Simulation summary

With DFT-HSE06, we obtain for H-phase Ti2AlN(10-10) (10.3 Å film) a theoretical energy band gap of 0.0 eV. In experiments on bulk Ti2AlN (MAX phase, P63/mmc), the band gap is 0 eV (a metal, no gap).

Calculations on Sr4AlGa5 [Amm2] with BLYP yield a theoretical energy band gap of 0.0 eV.

Calculations on ordered Cs0.75Na0.25Te(010) [Immm] (16.1 Å film) with r2SCAN+D3(BJ) yield a theoretical energy band gap of 0.0 eV.

Calculations on Ta2Ni3Zn [P63/mmc] with DFT-HSE06 yield a theoretical energy band gap of 0.0 eV.

Calculations on TaFe2Pt(100) [I-4m2] (7.4 Å film) with DFT-HSE06 yield a theoretical energy band gap of 0.0 eV.

Calculations on LaRhSn2 [P2_1/m] with DFT-r2SCAN yield a theoretical energy band gap of 0.0 eV.

With DFT-PBEsol, we obtain for Sm2BiO2 [I4/mmm] a theoretical energy band gap of 0.0 eV.

With DFT-PBEsol, we obtain for AlSiO3 [P-31m] a theoretical energy band gap of 3.9 eV.

With DFT-HSE06, we obtain for ordered Mg0.2Zn0.8Rh(110) [P4/mmm] (6.4 Å film) a theoretical energy band gap of 0.0 eV.

Calculations on IrInO4 [I4_1md] with DFT-HSE06 yield a theoretical energy band gap of 0.0 eV.

Calculations on a sheet of TaSn3S2Se6 [P2/m] (2 layers) with DFT (LDA) yield a theoretical energy band gap of 0.0 eV.

Calculations on the (110) surface of Ca2LaRh [Cmcm] (7.5 Å film) with DFT-PBEsol yield a theoretical energy band gap of 0.0 eV.